DFT results

Sc6Si2C (Fm-3m), (111) surface, 20.0 Å film by HSE06 → work function 3.73 eV
ZrAu (P4/nmm), (101) surface, 12.2 Å film by r2SCAN+SOC → work function 4.55 eV
tetragonal Ti<sub>2</sub>NbCN<sub>2</sub> (I4mm, no. 107), (100) slab, 9.1 Å film by PBEsol → work function 3.41 eV
orthorhombic WPt<sub>3</sub> (Pmmn, no. 59), (100) slab, 9.1 Å film by HSE06 → work function 5.44 eV
tetragonal TiPtAu (I4mm, no. 107), (110) slab, 11.8 Å film by TASK → work function 4.33 eV
trigonal VMo<sub>3</sub>Ga<sub>2</sub>C<sub>2</sub> (P3m1, no. 156), (11-20) slab, 7.5 Å film by SG4 → work function 3.93 eV
HfNb2Mo (P4/mmm), (110) surface, 6.8 Å film by PBEsol → work function 4.56 eV
orthorhombic Yb<sub>3</sub>Co (Pnma, no. 62), (100) slab, 3.6 Å film by PBEsol → work function 2.80 eV
Au<sub>5</sub>Al, film with its surfaces parallel to the (10-10) planes, about 13 Å thick ({11-20} on the underlying hexagonal axes), with Cu for the outermost Au by PBEsol → work function 4.76 eV
Sc4PdCu2Ga (R-3m), (10-10) surface, 4.0 Å film by GAM → work function 3.14 eV
hexagonal HfPdSi (P-62m, no. 189), (10-10) slab, 18.9 Å film by OFR2 → work function 4.16 eV
cubic MgRuCoSi (F-43m, no. 216), (110) slab, 10.3 Å film by r2SCAN+rVV10 → work function 4.33 eV
orthorhombic Hf<sub>3</sub>Rh<sub>2</sub>CuGaAl<sub>2</sub> (Amm2, no. 38), (010) slab, 12.4 Å film by r2SCAN+SOC → work function 4.15 eV
monoclinic SbTeSe (C2/m, no. 12), (100) slab, 6.3 Å film by r2SCAN → work function 5.41 eV
orthorhombic Ca<sub>2</sub>NiCuSn<sub>4</sub> (Amm2, no. 38), (010) slab, 8.7 Å film by PBEsol → work function 3.77 eV
rhombohedral SrPtAl<sub>2</sub> (R-3m, no. 166), (11-20) slab, 4.3 Å film by r2SCAN → work function 2.80 eV